Computed values

Within HSE06 ΔSCF on r2SCAN+rVV10 geometries, a surface O atom (bonded to Si, and to Zr of the adsorbate; 0.3 Å below the adsorbate-free surface's top heavy atom) beside the adsorbed product of the step O-ZrCl3* + NH3 → O-ZrCl2(NH2)* + HCl (earlier: ZrCl4 binds at O-H and loses Cl as HCl) on α-cristobalite SiO2(101) with 4.9 single silanols per nm² (coverage 0.61 per nm²) (remark: its lab check passed, but had no case like this; the product may have lower forms) is found to have an O 1s core-electron binding energy (CEBE) from the adsorbate-free substrate's vacuum level on a scale anchored to one measured line of 537.10 eV and an O 1s core-level shift with respect to the substrate line of -0.85 eV.